r²SCAN run on AgNi4Se8 (F-43m) finished: optical dielectric constant (real part, 633 nm) = -1.6, optical dielectric constant (imaginary part, 633 nm) = 14
r²SCAN run on Co3Rh2Pt2 (C2/m) finished: formation enthalpy = -0.1 eV per atom
HSE run on KTl2VSe4 (I-42m) finished: theoretical smallest valence-to-conduction band separation at the same k-point = 2.17 eV, theoretical fundamental gap including spin–orbit effects = 2.13 eV, theoretical minimum vertical band gap in the presence of SOC = 2.13 eV
r²SCAN run on Fe2Ni5Al (I4/mmm) finished: V/N = 11 Å³/atom
r2SCAN+U+rVV10 run on FrTiI3 (C2/m) finished: hole effective mass perpendicular to the bc plane = 3.8 m_e, m*_h,b = 11 m_e
HSE run on Bi2VSe4 (C2/m) finished: theoretical smallest valence-to-conduction band separation at the same k-point = 1.32 eV
r²SCAN run on Sr2PtCuGa4 (Amm2) finished: bulk modulus = 60 GPa
r²SCAN run on SrCaPt2 (P-6m2) finished: absolute value of eQV_zz/h at the calcium nucleus = 2.66 MHz, highest zero-field quadrupole resonance frequency of the Ca nuclei = 0.569 MHz
r²SCAN run on K2TeF7 (C2/c) finished: average QTAIM atomic volume of K = 19.8 Å^3, average QTAIM atomic volume of Te = 10.2 Å^3, average QTAIM atomic volume of F = 15.4 Å^3
r2SCAN+rVV10 run on Ca2AgBi (P4/mmm) finished: resistivity × MFP, worst axis = 50.7 ×10⁻¹⁶ Ω m²
HSE run on Cu2CdCl4 (P-42m) finished: theoretical smallest valence-to-conduction band separation at the same k-point = 2.47 eV, theoretical fundamental gap including spin–orbit effects = 2.42 eV
r²SCAN run on Ti5Mn4Fe (P4/mmm) (remark: metallic, and in good metals electrons carry most of the heat) finished: ratio of bulk to shear moduli (K/G) = 1.08, compressional wave velocity = 4.92 km s⁻¹, sound velocity v_T (shear mode) = 3.17 km s⁻¹, average sound velocity = 3.48 km s⁻¹, T_Debye = 433 K, κ_L,min = 1.1 W m⁻¹ K⁻¹
r2SCAN+rVV10 run on La(OH)Br2 (P2_1/m) finished: La 5d orbital occupancy per atom = 1.2, occupied La 5d band centre relative to the VBM = -2.20 eV, La 4f orbital occupancy per atom = 0.2, occupied La 4f band centre relative to the VBM = -1.49 eV, O 2p orbital occupancy per atom = 4.8, occupied O 2p band centre relative to the VBM = -2.66 eV
r2SCAN+U+rVV10 shifted to the HSE06 gap run on KBiMn2Cl8 (P-1) finished: lowest photon energy with direct absorption coefficient α_dir ≥ 1 μm⁻¹ = 4.14 eV, theoretical E_onset − E_g = 0.09 eV, lowest photon energy with direct absorption coefficient α_dir ≥ 10 μm⁻¹ = 4.48 eV, coefficient of direct absorption for 589 nm light = 0.00 per μm, photovoltaic efficiency limit of a 0.5 μm film from direct optical transitions = 0.0 %
r2SCAN+rVV10 run on NaCdIrCl6 (P-31c) finished: average QTAIM atomic volume of Na = 9.4 Å^3, average QTAIM atomic volume of Cd = 16.1 Å^3, average QTAIM atomic volume of Ir = 14.8 Å^3, average QTAIM atomic volume of Cl = 28.4 Å^3
r²SCAN run on FePt2Cu (R-3m) finished: Fe atomic magnetic moment μ(Fe) = 3.21 Bohr magnetons, Pt atomic magnetic moment μ(Pt) = 0.24 Bohr magnetons